Simulation summary

According to r2SCAN, Cs2NbClI5 (I4mm, #107) has a formation energy of -1.4 eV per atom. According to LAK, LuHOS (P21/m, #11) (remark: doubtful: it includes the strain energy of another functional's geometry) has a formation energy of -2.3 eV per atom. According to r2SCAN+D3(BJ), Mn2CoO6 (C2/m, #12) (remark: not the ground state) has a formation energy of -1.6 eV per atom. According to TM, a 2D sheet of PtSe4 (P21/c, #14) (1-layer) (remark: doubtful: it includes the strain energy of another functional's geometry) has a formation energy of -0.1 eV per atom. According to PET-MAD-S 1.6 (machine-learned potential), Ba3Cu4Sb4 (C2/m) has a formation energy of -0.7 eV per atom. At the WC level, Ca2SnSiO6 (C2/m, #12) shows a formation energy of -2.7 eV per atom. According to PBEsol, Ba2Cu3NiP8 (P-4m2, #115) has a formation energy of -0.6 eV per atom. At the PBEsol level, La2Y2Zn3Ga (R3m, #160) shows a formation energy of -0.4 eV per atom. According to HSE06, KSnH (Ama2) has a formation energy of -0.2 eV per atom. According to r2SCAN+SOC, HfZrBi (I4mm, #107) has a formation energy of -0.2 eV per atom. At the MS2 level, Y3MnAl3SiGe (P-6, #174) shows a formation energy of -0.7 eV per atom. At the PBEsol level, Pt8Te (I4/mmm) shows a formation energy of 0.0 eV per atom. At the LDA level, TeP2O6F2 (P-3) (remark: doubtful: it includes the strain energy of another functional's geometry) shows a formation energy of -2.2 eV per atom. At the MACE-MPA-0+D3(BJ) (machine-learned potential) level, Sr2BiSbO2Te3 (Cm, #8) shows a formation energy of -1.5 eV per atom. At the PET-OMAD-S (machine-learned potential) level, MoReS4 (Cm, #8) (remark: doubtful: it includes the strain energy of another functional's geometry) shows a formation energy of -0.7 eV per atom. At the r2SCAN level, Si8GeCSn6 (Cm, #8) shows a formation energy of 0.3 eV per atom. According to SCAN, Cs2KIrH6 (Fm-3m, #225) (remark: doubtful: it includes the strain energy of another functional's geometry) has a formation energy of -0.5 eV per atom. According to optB86b-vdW, Cd2HgS2Te (Imm2, #44) (remark: doubtful: it includes the strain energy of another functional's geometry) has a formation energy of -0.4 eV per atom. At the MACE-MPA-0 (machine-learned potential) level, Ru4FeAl5 (P4/mmm, #123) shows a formation energy of -0.6 eV per atom. At the PBEsol level, CdZn4S5 (Imm2, #44) shows a formation energy of -0.8 eV per atom. At the HSE06 level, CsK4H5 (C2/m, #12) shows a formation energy of -0.2 eV per atom. According to HSE06, Ta6PdPt (Pm-3, #200) has a formation energy of -0.4 eV per atom. At the PBEsol level, Ti3Cu2Ga (P4/mmm, #123) shows a formation energy of -0.2 eV per atom. According to HSE06, Nb2TiVO8 (Cmmm, #65) (remark: doubtful: it includes the strain energy of another functional's geometry) has a formation energy of -2.8 eV per atom.